Calculated properties

We ran DFT (LDA) on a 2D slab of rhombohedral BiSbSe2Te in R3m (2-layer stack) and found that its E_vac − E_CBM is 5.1 eV.

We ran DFT-PBEsol on the (001) face of diamond-cubic Ge in Fd-3m (8.5-Å-thick slab passivated with hydrogen) and found that its ionization potential is 4.8 eV.

We ran PET-OMat-S (machine-learned potential) on rhombohedral HfZr5N8 in R-3m and found that its Hill-averaged shear modulus GH is 76.80 GPa, its Young's modulus (Voigt–Reuss–Hill average) is 203.8 GPa, its maximum zone-centre vibrational frequency of the computational cell is 763.2 cm-1, its excess enthalpy over a mechanical mixture of Fd-3m Hf3N4 and Fd-3m Zr3N4 is -2.928 meV atom⁻¹, its VRH Poisson's ratio is 0.327 and its isotropic aggregate VP is 6.778 km/s.

We ran DFT (LDA) on Sc2AlInN4 in Cm (remark: doubtful: it includes the strain energy of another functional's geometry) and found that its excess enthalpy over a mechanical mixture of C2/m ScInN2 and C2/m ScAlN2 is 26.32 meV atom⁻¹.

We ran DFT (LDA) on Sc2AlN3 in Cmc21 (remark: doubtful: it includes the strain energy of another functional's geometry) and found that its formation energy per atom is -2.0 eV per atom.

We ran PW91 on a neutral Li vacancy (next to 4 As and 4 Li) in Li3As in Fm-3m (64-atom cell, Li-rich) (remark: doubtful: it includes the strain energy of another functional's geometry) and found that its E_form is 0.7 eV.

When a neutral As-on-Ta antisite defect (As_Ta) in monoclinic TaAsP in C2/m (36-atom supercell) is calculated with DFT-r2SCAN, the mean outward relaxation of the nearest neighbours around the defect is 0.088 Å and the largest host-atom relaxation distance is 0.212 Å.

We ran DFT (LDA) on the (11-20) surface of Tl2VCS in P-6m2 (3.4 Å film) and found that its ionization potential is 3.8 eV.

When the (11-20) surface of Ge3C in P3m1 (3.6 Å film) is calculated with PET-OMat-S (machine-learned potential), the surface energy σ is 0.3 J m⁻².

We ran DFT-PBE on the (110) surface of diamond cubic Si in Fd-3m (13.6 Å film, hydrogen-capped) and found that its ionization potential is 4.7 eV.

When the (11-20) surface of Cd2AsCl in P3m1 (4.4 Å film) is calculated with DFT-PBEsol, the E_vac − E_CBM is 3.8 eV.

When trigonal InAuNiSn in P3m1 is calculated with MACE-MPA-0 (machine-learned potential), the mean atomic volume is 20 Å3/atom.